Computed values

When Al5Cu2Ni2Co (P4mm, tetragonal) is calculated with HSE06, the v_t (polycrystal) is 3.744 km s⁻¹ and the elastic-constant Debye temperature T_D is 536.3 K. When ordered Hf0.5Zr1.5PbAs (P-3m1, trigonal) (P-3m1 site ordering, fraction of unlike pairs = 17%) is calculated with r2SCAN+rVV10+SOC, the N(E) within ~0.4 eV of E_F is 0.662 states/eV per atom. When VAuF6 (R-3, rhombohedral) (uniaxial [0001] strain of +1%) is calculated with PBEsol, the volume is 14.1 Å³ per atom. We ran HSE06 on LaAu4Ag (F-43m) and found that its min. optical phonon freq. at Γ (imag. as negative) is 43.24 cm⁻¹. When Si2GeC3 (Cm, monoclinic) (Cm site ordering, fraction of unlike pairs = 36%) is calculated with r2SCAN, the volume is 10.8 Å³ per atom. We ran PBEsol on CdGeO3 (R-3c, rhombohedral) and found that its hole eff. mass (directional harmonic avg.) is 1.920 m₀. When MoPt2S4Te2 (C2/m) is calculated with TASK, the total magnetic moment per atom is 0.22 Bohr magnetons per atom. We ran PET-OMat-S (machine-learned potential) on ordered Ta1.5Nb1.5W2Mo2 (Amm2, orthorhombic) (Amm2 site ordering, fraction of unlike pairs = 67%) and found that its E_f is -0.06 eV atom⁻¹.